Computed values

We ran LDA on Ge₃Hf₃N₈ (P6̄, No. 174) and found that its electron effective mass is 0.32 m_0.
We ran vdW-DF-cx on CaH12O6Br2 (P321) (-1% uniaxial strain along [0001]) and found that its electron effective mass is 0.40 m_0.
When MgZnO₂ (P3m1, No. 156) (-1.5% axial strain in the [0001] direction) is calculated with PBEsol, the electron effective mass is 0.26 m_0.
When a sheet of Bi₂S₃ (uniaxially strained by +6% along a shortest lattice vector, transverse dimensions unchanged) is calculated with PBE, the electron effective mass is 0.15 m_0.
We ran PBE on B1 AlN and found that its electron effective mass is 0.41 m_0.
We ran PBE+D3(BJ) on Ag4ClI3 (P3m1) (+2% uniaxial strain along [11-20], other dimensions held) and found that its electron effective mass is 0.24 m_0.
We ran LDA on SnZnO₂ (C2/m, No. 12) and found that its electron effective mass is 0.15 m_0.
When La₄Ti₃O₁₂ (R3̄, No. 148) is calculated with PBEsol, the electron effective mass is 1.60 m_0.
We ran PBEsol on YNbO₄ (P4̄m2, No. 115) (under 15 GPa pressure) (remark: doubtful) and found that its electron effective mass is 0.56 m_0.
When La₂YAlO₆ (P6̄m2, No. 187) (in the La₂ScAlO₆ lattice) is calculated with AM05, the electron effective mass is 0.75 m_0.
We ran PBE on β-Si₃N₄ (P6₃/m, No. 176) (-0.8% axial strain in the [0001] direction) and found that its electron effective mass is 0.51 m_0. In the lab, Si3N4 (amorphous) shows an electron mass of 0.5 m_e (film, approximate value).
We ran r²SCAN+rVV10 on Sc₂Ge₂O₅ (P3̄m1, No. 164) and found that its electron effective mass is 0.59 m_0.